Calculated properties

Compound & Symmetry & Functional & Result \\
\hline
Hf₃Al₂ & P4₂/mnm & r2SCAN meta-GGA & plasma energy ħω_p 2.59 eV; rms electron group velocity at EF 2.34 ×10⁵ m/s; resistivity–mean free path product (ρλ) 18.8 ×10⁻¹⁶ Ω m²; ħω_p,min 2.22 eV; highest plasma frequency ωp in any direction 3.20 eV; ρλ product along the best axis 13.9 ×10⁻¹⁶ Ω m² \\
CaFeNiP₂ & I-4m2 & r2SCAN meta-GGA & magnetization M 0.00 μ_B/atom \\
C23H34O3 & P1 & r2SCAN+rVV10 & effective mass of electrons in the [1−10] direction 7.8 m_0 \\
Th₃Pt & Cmcm & r2SCAN meta-GGA & Th 6d contribution to N(EF) in states per eV per Th atom 0.81; Th 5f contribution to N(EF) in states per eV per Th atom 0.33; Pt 5d contribution to N(EF) in states per eV per Pt atom 0.14 \\
CuCo2F9 & C2 & r2SCAN+U & hole effective mass along a 6.7 m_0; mh* along b 21 m_0 \\
LiAc₂CoO₆ & I4/mmm & r2SCAN+U & EFG tensor eigenvalue Vzz for Li 0.02 ×10²¹ V/m²; EFG asymmetry parameter η at the Li site 0.18; magnitude of e²qQ/h at the Li site 0.020 MHz; highest zero-field quadrupole resonance frequency of the Li nuclei 0.010 MHz; EFG tensor eigenvalue Vzz for Co 16.6 ×10²¹ V/m²; EFG asymmetry parameter η at the Co site 0.26 \\
Cs2TiS3 & Cmcm & r2SCAN+rVV10 & E above hull 0.0 meV per atom; cohesive energy Ec 4.28 eV per atom; density 3.70 g/cm^3 \\
TaMoRuPt & Pmmm & r2SCAN meta-GGA & bulk elastic modulus 284 GPa \\
iron digermanide & Fm-3m & r2SCAN meta-GGA & elastic stiffness constant C11 103 GPa; elastic stiffness constant C12 71.9 GPa; elastic stiffness constant C44 37.0 GPa \\
YCo₂Al₉ & P6/mmm & r2SCAN meta-GGA & ε2 at 3 eV excluding the intraband (Drude) term 19; ε2 at 5 eV excluding the intraband (Drude) term 8.4 \\
CmOI & P4/nmm & r2SCAN+rVV10 shifted to the HSE06 gap & n(0) 2.19; high-frequency relative permittivity 4.81; index of refraction at 589 nm 2.26; static electronic birefringence 0.103; Δn at 589 nm 0.115; Abbe number 26 \\
MgNi₆Sn₆ & P6/mmm & r2SCAN meta-GGA & DOS at EF with SOC 0.50 per eV per atom \\
La₃Ir₇Cu₂ & R-3m & r2SCAN meta-GGA & volume-normalized absorption cross section of a small nanosphere in water (400–700 nm) 13 μm²/μm³; volume-normalized absorption cross section of a small nanosphere in water (700–1350 nm) 3.0 μm²/μm³ \\
MgSi(BO3)2 & R-3 & r2SCAN shifted to the HSE06 gap & n(0) 1.70; high-frequency relative permittivity 2.88; index of refraction at 589 nm 1.71; static electronic birefringence 0.073; Δn at 589 nm 0.076; Abbe number 90 \\
La2Ir3PdGe4 & P-4m2 & r2SCAN meta-GGA & first-neighbor distance r(Ir–Ge) 2.46 Å; first-neighbor distance r(Pd–Ge) 2.54 Å; first-neighbor distance r(La–Ge) 3.26 Å \\
Cd3BeSe4 & P-43m & r2SCAN+rVV10 shifted to the HSE06 gap & optical absorption coefficient for vertical transitions at a wavelength of 589 nm 0.00 per μm; maximum theoretical PV efficiency for a 0.5-micrometer-thick absorber (direct absorption only) 19.3 % \\